## Ca2NiIn (P4/mmm)
hybrid DFT (HSE06) results
near-Fermi-level density of states (DOS, window half-width ≈ 0.4 eV): 0.485 states/eV per atom
highest Γ-point phonon frequency of the simulation cell: 206.4 cm^-1

## Ti₄O (Pm3̄m, no. 221)
DFT (r2SCAN) results
near-Fermi-level density of states (DOS, window half-width ≈ 0.4 eV): 0.777 states/eV per atom

## TiGaN₂ (P4/mmm, no. 123)
DFT (r2SCAN) results
near-Fermi-level density of states (DOS, window half-width ≈ 0.4 eV): 0.350 states/eV per atom
polycrystalline shear modulus in the Voigt-Reuss-Hill approximation: 142.1 GPa
Hill-averaged Young's modulus: 356.4 GPa
highest Γ-point phonon frequency of the simulation cell: 592.0 cm^-1
Poisson's ratio from the Hill-averaged bulk and shear moduli: 0.254
polycrystalline longitudinal elastic wave velocity vl: 8.321 km s⁻¹

## ordered MoGe₀.₅Si₁.₅ (P4/mmm, no. 123)
DFT (PBEsol) results
near-Fermi-level density of states (DOS, window half-width ≈ 0.4 eV): 0.152 states/eV per atom
polycrystalline shear modulus in the Voigt-Reuss-Hill approximation: 178.0 GPa
Hill-averaged Young's modulus: 416.0 GPa
single-crystal elastic constant C11: 449.9 GPa
single-crystal elastic constant C12: 64.90 GPa
single-crystal elastic constant C13: 93.72 GPa

## rock-salt HfC (Fm-3m)
SCAN results
near-Fermi-level density of states (DOS, window half-width ≈ 0.4 eV): 0.125 states/eV per atom

## Hf₂W₃VC₆ (P3m1, no. 156)
DFT (r2SCAN) results
near-Fermi-level density of states (DOS, window half-width ≈ 0.4 eV): 0.385 states/eV per atom

## ScTa2Fe3 (P4/mmm)
r2SCAN+rVV10 results
near-Fermi-level density of states (DOS, window half-width ≈ 0.4 eV): 0.590 states/eV per atom
spin polarization ratio near the Fermi energy: 45.42 %
maximum local spin moment: 1.298 Bohr magnetons

## Cd₇S₅SeTe (R3m, no. 160)
DFT (PBEsol) results
near-Fermi-level density of states (DOS, window half-width ≈ 0.4 eV): 0.132 states/eV per atom

## V2Mn3 (Fmmm)
hybrid DFT (HSE06) results
near-Fermi-level density of states (DOS, window half-width ≈ 0.4 eV): 0.500 states/eV per atom

## V₃ReW₂P₆ (P3̄1m, no. 162)
DFT (PBEsol) results
near-Fermi-level density of states (DOS, window half-width ≈ 0.4 eV): 0.434 states/eV per atom
polycrystalline shear modulus in the Voigt-Reuss-Hill approximation: 154.6 GPa
Hill-averaged Young's modulus: 377.8 GPa
highest Γ-point phonon frequency of the simulation cell: 454.6 cm^-1
excess enthalpy over a mechanical mixture of P3̄m1 VWP₂ and P3̄m1 VReP₂: -8.156 meV atom⁻¹
Poisson's ratio from the Hill-averaged bulk and shear moduli: 0.222

## LaMn₂Ge₂N (Cmmm, no. 65), biaxially strained by -2% in the (001) plane
HSE03 results
near-Fermi-level density of states (DOS, window half-width ≈ 0.4 eV): 0.418 states/eV per atom
maximum local spin moment: 3.636 Bohr magnetons
total energy per atom referenced to zero strain: 6.909 meV atom⁻¹
average of the two in-plane principal stresses (tension taken as positive): -3.257 GPa

## ScTi₂Nb₃Mo₃Ga₃ (Cmm2, no. 35)
r2SCAN+SOC results
near-Fermi-level density of states (DOS, window half-width ≈ 0.4 eV): 0.525 states/eV per atom
excess enthalpy over a mechanical mixture of P4mm TiNbMoGa and P4mm ScNbMoGa: 6.181 meV atom⁻¹

## CdGe₂ (R3̄m, no. 166)
DFT (PBEsol) results
near-Fermi-level density of states (DOS, window half-width ≈ 0.4 eV): 0.332 states/eV per atom
highest Γ-point phonon frequency of the simulation cell: 215.5 cm^-1

## PtNiCuAl2 (Cm)
HISS+SOC results
near-Fermi-level density of states (DOS, window half-width ≈ 0.4 eV): 0.325 states/eV per atom

## Ta3NbRu6 (Amm2)
DFT (r2SCAN) results
near-Fermi-level density of states (DOS, window half-width ≈ 0.4 eV): 0.609 states/eV per atom
highest Γ-point phonon frequency of the simulation cell: 254.4 cm^-1
excess enthalpy over a mechanical mixture of I4/mmm Ta₂Ru₃ and I4/mmm Nb₂Ru₃: 0.004 meV atom⁻¹

## Y6SnGeC2 (Fm-3m)
optB88-vdW results
near-Fermi-level density of states (DOS, window half-width ≈ 0.4 eV): 0.424 states/eV per atom
highest Γ-point phonon frequency of the simulation cell: 498.7 cm^-1